Computed values

| Formula | Symmetry | Case | Method | Remark | Result |
|---|---|---|---|---|---|
| NiSmTi(001) | P4/nmm, no. 129 | - | r²SCAN | on (001), with the saddle 0.24 eV below the gas | r²SCAN barrier height E$_b$ for dissociative chemisorption of gaseous NH$_3$ 0.00 eV |
| S$_2$SbSc$_4$(130) | Cmcm, no. 63 | - | r²SCAN | on (130), with the saddle 0.50 eV below the gas | r²SCAN barrier height E$_b$ for dissociative chemisorption of gaseous NH$_3$ 0.00 eV |
| GaLaMg(11$\bar{2}$1) | P$\bar{6}$2m, no. 189 | - | r²SCAN | on the LaGa side of (11−21), with the saddle 0.15 eV below the gas | r²SCAN barrier height E$_b$ for dissociative chemisorption of gaseous NH$_3$ 0.00 eV |
| Al$_4$CaNi(010) | Cmcm, no. 63 | - | r²SCAN | on (010), with the saddle 0.21 eV below the gas | r²SCAN barrier height E$_b$ for dissociative chemisorption of gaseous NH$_3$ 0.00 eV |
| C15 HfNi$_2$(100) | Fd$\bar{3}$m, no. 227 | - | r²SCAN | on (100), with the saddle 0.68 eV below the gas | r²SCAN barrier height E$_b$ for dissociative chemisorption of gaseous NH$_3$ 0.00 eV |
| AlZn$_3$Zr$_2$(0001) | R$\bar{3}$m, no. 166 | - | r²SCAN | on the Zr side of (0001), with the saddle 0.17 eV below the gas | r²SCAN barrier height E$_b$ for dissociative chemisorption of gaseous NH$_3$ 0.00 eV |
| CaGe$_2$Ni$_2$Y(0001) | P$\bar{3}$m1, no. 164 | - | r²SCAN | on the Ca side of (0001), nearest to Ca and Ni | r²SCAN barrier height E$_b$ for dissociative chemisorption of gaseous NH$_3$ 0.13 eV; r2SCAN E$_{act}$ for NH$_3$_ads dissociation 0.86 eV; E$_{TS}$(NH$_3$ dissociation, r²SCAN) 0.13 eV |
| antiperovskite La3AlN | Pm-3m | (100) surface | r²SCAN | on the La2N side of (100), with the saddle 0.11 eV below the gas | r²SCAN barrier height E$_b$ for dissociative chemisorption of gaseous NH$_3$ 0.00 eV |
| AsHf$_2$P(0001) | P6$_3$/mmc, no. 194 | - | r²SCAN | on (0001), with the saddle 0.49 eV below the gas | r²SCAN barrier height E$_b$ for dissociative chemisorption of gaseous NH$_3$ 0.00 eV |
| NbRe$_2$Ti(110) | Fm$\bar{3}$m, no. 225 | - | r²SCAN | on (110), with the saddle 0.56 eV below the gas | r²SCAN barrier height E$_b$ for dissociative chemisorption of gaseous NH$_3$ 0.00 eV |
| LaMgNi$_2$Sn$_2$(01$\bar{1}$2) | P$\bar{3}$m1, no. 164 | - | r²SCAN | on (01−12), with the saddle 0.37 eV below the gas | r²SCAN barrier height E$_b$ for dissociative chemisorption of gaseous NH$_3$ 0.00 eV |
| Cu$_2$GaInO$_4$(10$\bar{1}$0) | P$\bar{3}$m1, no. 164 | - | r²SCAN | on (10−10), with the saddle 0.36 eV below the gas | r²SCAN barrier height E$_b$ for dissociative chemisorption of gaseous NH$_3$ 0.00 eV |
| hexagonal OZr(11$\bar{2}$0) | - | - | r²SCAN | on the Zr side of (11−20), with the saddle 0.72 eV below the gas | r²SCAN barrier height E$_b$ for dissociative chemisorption of gaseous NH$_3$ 0.00 eV |
| CaGaSm(210) | Pnma, no. 62 | - | r²SCAN | on (210), with the saddle 0.35 eV below the gas | r²SCAN barrier height E$_b$ for dissociative chemisorption of gaseous NH$_3$ 0.00 eV |
| BaIn$_3$Zn(001) | I4mm, no. 107 | - | r²SCAN | on the Ba side of (001), N next to Ba, H to Ba and In | r²SCAN barrier height E$_b$ for dissociative chemisorption of gaseous NH$_3$ 0.61 eV; r2SCAN E$_{act}$ for NH$_3$_ads dissociation 1.11 eV; E$_{TS}$(NH$_3$ dissociation, r²SCAN) 0.612 eV |
| Ge$_4$Hf$_3$Ni$_4$(011) | Immm, no. 71 | - | r²SCAN | on (011), with the saddle 0.38 eV below the gas | r²SCAN barrier height E$_b$ for dissociative chemisorption of gaseous NH$_3$ 0.00 eV |
| AlCuEr$_2$(110) | P4/mmm, no. 123 | - | r²SCAN | on (110), with the saddle 0.37 eV below the gas | r²SCAN barrier height E$_b$ for dissociative chemisorption of gaseous NH$_3$ 0.00 eV |
| NiP$_3$Si$_2$(010) | Imm2, no. 44 | - | r²SCAN | on (010), with the saddle 0.36 eV below the gas | r²SCAN barrier height E$_b$ for dissociative chemisorption of gaseous NH$_3$ 0.00 eV |
| Ge$_3$Mo$_4$V(110) | I4/mcm, no. 140 | - | r²SCAN | on (110), with the saddle 0.29 eV below the gas | r²SCAN barrier height E$_b$ for dissociative chemisorption of gaseous NH$_3$ 0.00 eV |
| Ho$_4$Ni$_3$Zn(001) | Pmm2, no. 25 | - | r²SCAN | on the first side of (001), with the saddle 0.25 eV below the gas | r²SCAN barrier height E$_b$ for dissociative chemisorption of gaseous NH$_3$ 0.00 eV |
| AlHf$_3$O(010) | Cmcm, no. 63 | - | r²SCAN | on (010), with the saddle 0.54 eV below the gas | r²SCAN barrier height E$_b$ for dissociative chemisorption of gaseous NH$_3$ 0.00 eV |
| OSc$_3$Zr(100) | Cm, no. 8 | - | r²SCAN | on the O side of (100), with the saddle 0.68 eV below the gas | r²SCAN barrier height E$_b$ for dissociative chemisorption of gaseous NH$_3$ 0.00 eV |
| CrB-type BNb(010) | - | - | r²SCAN | on (010), with the saddle 0.66 eV below the gas | r²SCAN barrier height E$_b$ for dissociative chemisorption of gaseous NH$_3$ 0.00 eV |
| InNi$_4$Zr(100) | F$\bar{4}$3m, no. 216 | - | r²SCAN | on (100), with the saddle 0.46 eV below the gas | r²SCAN barrier height E$_b$ for dissociative chemisorption of gaseous NH$_3$ 0.00 eV |
| N$_3$NbSc$_2$(110) | I4/mmm, no. 139 | - | r²SCAN | on (110), with the saddle 0.12 eV below the gas | r²SCAN barrier height E$_b$ for dissociative chemisorption of gaseous NH$_3$ 0.00 eV |
| Ba$_4$O$_3$(0001) | R$\bar{3}$m, no. 166 | - | r²SCAN | on (0001), with the saddle 0.15 eV below the gas | r²SCAN barrier height E$_b$ for dissociative chemisorption of gaseous NH$_3$ 0.00 eV |
| Sc5Ge3 | P63/mcm | (0001) surface | r²SCAN | on (0001), with the saddle 0.39 eV below the gas | r²SCAN barrier height E$_b$ for dissociative chemisorption of gaseous NH$_3$ 0.00 eV |
| La3Sn | Pm-3m | (111) surface | r²SCAN | on (111), next to La | r²SCAN barrier height E$_b$ for dissociative chemisorption of gaseous NH$_3$ 0.20 eV; r2SCAN E$_{act}$ for NH$_3$_ads dissociation 0.89 eV; E$_{TS}$(NH$_3$ dissociation, r²SCAN) 0.203 eV; r2SCAN dissociative adsorption energy of NH$_3$ (adjacent fragments) -2.22 eV |
| LaOSn(102) | P4/nmm, no. 129 | - | r²SCAN | on (102), with the saddle 0.04 eV below the gas | r²SCAN barrier height E$_b$ for dissociative chemisorption of gaseous NH$_3$ 0.00 eV |
| Al$_3$FeMn$_2$(113) | P4/mmm, no. 123 | - | r²SCAN | on (113), N next to Mn, H to Al and Fe | r²SCAN barrier height E$_b$ for dissociative chemisorption of gaseous NH$_3$ 0.21 eV; r2SCAN E$_{act}$ for NH$_3$_ads dissociation 1.30 eV; E$_{TS}$(NH$_3$ dissociation, r²SCAN) 0.207 eV |
| Sc3Ge2 | P4/mbm | (211) surface | r²SCAN | on (211), with the saddle 0.82 eV below the gas | r²SCAN barrier height E$_b$ for dissociative chemisorption of gaseous NH$_3$ 0.00 eV |
| N$_2$PrTi(101) | Pmmn, no. 59 | - | r²SCAN | on (101), with the saddle 0.60 eV below the gas | r²SCAN barrier height E$_b$ for dissociative chemisorption of gaseous NH$_3$ 0.00 eV |